First-principles data

r²SCAN run on a-Si0.9Al0.1O1.95 deposited on InAs (remark: a learned potential made the glass; this method failed its lab check) finished: insulator density = 2.259 g/cm³, insulator's optical permittivity = 2.162
r²SCAN run on a-HfTiO4 deposited on GaP (remark: a learned potential made the glass; this method failed its lab check) finished: insulator density = 6.182 g/cm³, insulator's optical permittivity = 4.397
r²SCAN run on amorphous Si0.8La0.2O1.16N0.5 on Si (remark: a learned potential made the glass; this method failed its lab check) finished: insulator density = 3.367 g/cm³, insulator's optical permittivity = 3.015
r²SCAN run on amorphous In0.9Er0.1O1.5 on monolayer WS2 (remark: a learned potential made the glass; this method failed its lab check) finished: insulator density = 6.922 g/cm³, insulator's optical permittivity = 4.390
r²SCAN run on a-Mg0.7Y0.3O0.84N0.21 deposited on 4H-SiC (remark: a learned potential made the glass) finished: insulator density = 3.707 g/cm³, insulator's optical permittivity = 3.744
r²SCAN run on a-Al0.7B0.3O0.91N0.39 deposited on GaN (remark: a learned potential made the glass) finished: insulator density = 2.473 g/cm³, insulator's optical permittivity = 2.763
r²SCAN run on a-Al0.6Mg0.4O0.95N0.24 deposited on GaN (remark: a learned potential made the glass) finished: insulator density = 2.835 g/cm³, insulator's optical permittivity = 2.999
r²SCAN run on a-Er0.5Sc0.5O0.91N0.39 deposited on GaAs (remark: a learned potential made the glass; this method failed its lab check) finished: insulator density = 6.515 g/cm³, insulator's optical permittivity = 4.816
r²SCAN run on a-Al2Mg2O5 deposited on InSb (remark: a learned potential made the glass; this method failed its lab check) finished: insulator density = 2.834 g/cm³, insulator's optical permittivity = 2.681
r²SCAN run on amorphous Ta0.6Nb0.4O2.5 on Si3Ge (remark: a learned potential made the glass; this method failed its lab check) finished: insulator density = 5.478 g/cm³, insulator's optical permittivity = 3.893
r²SCAN run on a-Ta0.7Ti0.3O2.35 deposited on single-layer MoS2 (remark: a learned potential made the glass; this method failed its lab check) finished: insulator density = 5.950 g/cm³, insulator's optical permittivity = 4.179
r²SCAN run on a-Mg0.5Si0.5O1.29N0.14 deposited on GaN (remark: a learned potential made the glass) finished: insulator density = 2.527 g/cm³, insulator's optical permittivity = 2.503
r²SCAN run on a-Zr0.8Ga0.2O1.9 deposited on 4H-SiC (remark: a learned potential made the glass) finished: insulator density = 5.136 g/cm³, insulator's optical permittivity = 4.244
r²SCAN run on a-La0.6Sc0.4O1.5 deposited on AlGaAs2 (remark: a learned potential made the glass; this method failed its lab check) finished: insulator density = 5.268 g/cm³, insulator's optical permittivity = 4.148
r²SCAN run on a-Ga0.9Al0.1O1.5 deposited on Si (remark: a learned potential made the glass; this method failed its lab check) finished: insulator density = 4.741 g/cm³, insulator's optical permittivity = 3.278
r²SCAN run on a-Dy0.8Al0.2O1.5 deposited on single-layer MoS2 (remark: a learned potential made the glass; this method failed its lab check) finished: insulator density = 7.389 g/cm³, insulator's optical permittivity = 3.602